First-principles data

Q: What does HSE06 + Boltzmann transport with a constant relaxation time give for YGa₆ (P4/nbm) (crystal structure from r2SCAN) (remark: the same calculation in r2SCAN missed its lab check on Hall coefficients for a constant mean free path; so anisotropic that a polycrystal's value can lie far from the mean)?
A: The ordinary Hall effect (OHE) coefficient in a weak a-axis magnetic field at 295 K (negative for electrons) is -3.35 ×10⁻¹⁰ m³/C, the initial slope dρ_H/dB of the ordinary Hall resistivity at 295 K for B ∥ c (negative if electron-like) is 0.385 ×10⁻¹⁰ m³/C and the direction-averaged ordinary low-field Hall coefficient R_H at 295 K (negative for electrons) is -2.10 ×10⁻¹⁰ m³/C.